Computed values

the reaction H2O2* → OOH* + H* on Ir(111) precovered with 1.9 (EtCp) per nm² (1.61 nm² cell) was studied in harmonic transition-state theory on rev-vdW-DF2 (remark: this method missed its lab check on clean surfaces' barriers; any barrier to entering the layer is left out), where its log10 of the probability of reaction per impinging gas molecule at 300 °C, provided the layer does not block it equals -0.1.

Within harmonic transition-state theory on r2SCAN+rVV10//rev-vdW-DF2, the reaction Ru(EtCp)(dmpd)* → Ru(dmpd)* + (EtCp)* on Ru(0001) precovered with 7.5 CO per nm² (1.59 nm² cell, dmpd: 2,4-dimethylpentadienyl) (remark: the same calculation in rev-vdW-DF2 missed its lab check on clean surfaces' barriers; a lower path may have been missed; any barrier to entering the layer is left out; the saddle is mainly another motion than the bond's breaking; may be too fast, as any rise to the separated fragments isn't counted) is found to have a log10 of the probability of reaction per impinging gas molecule at 300 °C, provided the layer does not block it of 0.0.

the reaction H2O2* → 2 OH* on Rh(111) precovered with 1.9 (MeCp) per nm² (1.57 nm² cell) was studied in harmonic transition-state theory on optB88-vdW//rev-vdW-DF2 (remark: the same calculation in rev-vdW-DF2 missed its lab check on clean surfaces' barriers; any barrier to entering the layer is left out), where its log10 of the probability of reaction per impinging gas molecule at 300 °C, provided the layer does not block it equals 0.0.

the elementary step CH3CH2OH* → CH3CH2O* + H* on CO-covered Mo(110) with 10.7 preadsorbed CO per nm² (1.12 nm² cell) was studied in harmonic transition-state theory on r2SCAN+rVV10//rev-vdW-DF2 (remark: the same calculation in rev-vdW-DF2 missed its lab check on clean surfaces' barriers; any barrier to entering the layer is left out), where its log10 of the probability of reaction per impinging gas molecule at 300 °C, provided the layer does not block it equals -1.4.